Computed values

trigonal MnLiK2H6 (space group P-3m1) | LDA (remark: without LO-TO splitting) | top zone-centre optical mode 1636 cm⁻¹
orthorhombic Ni4Co3Fe (space group Immm) | PBEsol+DMFT | long-time d-shell moment in the paramagnet (maximum over sites) 2.246 μ_B | largest instantaneous d-shell magnetic moment 2.602 μ_B
rhombohedral Zn3MgS2Te2 (space group R3m) | PBEsol | V/N 24.4 Å³/atom
monoclinic Ti3Te4 (space group C2/m) | LDA | calculated energy gap 0.00 eV
tetragonal Hf2SnSrO6 (space group P4/mmm) | MS2 (remark: doubtful) | reciprocal of the direction-averaged inverse hole effective mass 1.336 mₑ
rhombohedral Be4NaSb3 (space group R-3m) | r²SCAN | ΔE_f 0.07 eV atom⁻¹
rhombohedral SnCdPb2S4 (space group R3m) | PET-MAD-S 1.6 (machine-learned potential) (remark: without LO-TO splitting) | top zone-centre optical mode 248 cm⁻¹
Cd3PbS3Se (space group Amm2) | PBEsol | ΔE_f -0.50 eV atom⁻¹
orthorhombic C2F3N (space group Cmc21), at 3 GPa | r2SCAN+D3(BJ) | V/N 11.8 Å³/atom
orthorhombic Ni3Rh2 (space group Immm), +0.75% (001) biaxial strain | PET-OMat-S (machine-learned potential) | V/N 12.3 Å³/atom
monoclinic MnS6F2 (space group C2/m), -2.4% (010) biaxial strain | HSE06 | calculated energy gap 2.24 eV
GeBi2Te4 (space group R-3m), R-3m order with 20% unlike pairs | GFN1-xTB (tight binding) | V/N 28.5 Å³/atom
trigonal HfFr2Cl6 (space group P-3m1) | SG4 (remark: doubtful) | reciprocal of the direction-averaged inverse hole effective mass 3.643 mₑ
hexagonal Bi2SnTi6 (space group P-62m) | PBEsol | V/N 19.3 Å³/atom
LaCoGe (space group P4/nmm), spins alternating (110) planes | r²SCAN | density of electronic states g(E) within roughly 0.4 eV on either side of the Fermi level 0.620 states/eV per atom | largest on-site spin moment 1.336 μ_B | energy relative to the ferromagnetically initialized state -26.44 meV per Co atom
monoclinic In2Sc2N3F3 (space group C2) | LAK (remark: doubtful: it includes the strain energy of another functional's geometry) | ΔE_f -2.06 eV atom⁻¹
hexagonal AlZrHf (space group P63/mmc) | MACE-MPA-0 (machine-learned potential) | V/N 20.1 Å³/atom
monoclinic C7H5IO2 (space group P21), at 3 GPa | vdW-DF (remark: doubtful) | effective mass of electrons 3.93 mₑ
Ge3Si3C4 (space group R3m) | GFN1-xTB (tight binding) (remark: doubtful: it relaxed to a cell whose proportions differ from the given one's by over 8%) | density of electronic states g(E) within roughly 0.2 eV on either side of the Fermi level 0.298 states/eV per atom
cubic InAu2Mg (space group Fm-3m) | revTPSS | ΔE_f -0.38 eV atom⁻¹
Li2BeSiTe4 (space group Fmm2) | HSE06 | calculated energy gap 1.53 eV
hexagonal Pd5Eu (space group P6/mmm) | PET-OMat-S (machine-learned potential) | K_0 116 GPa
CdPb3SSe3 (space group Immm), Imm2 order with 42% unlike pairs | LDA (VWN) (remark: doubtful: the gap is so narrow that the bands may be crossed or inverted) | calculated energy gap 0.10 eV
rhombohedral BaGe2P2 (space group R-3m) | rev-vdW-DF2 | ρ_calc 4.832 g/cm3 | average nearest-neighbor distance 2.676 Å | lattice parameter a 3.953 Å | cell length c 26.25 Å | ⟨d⟩ from the Ba site to its 6 NNs 3.161 Å; vs expt.: BaGe2P2 (P42mc): density = 4.6 g/cm³ (single crystal, measured density)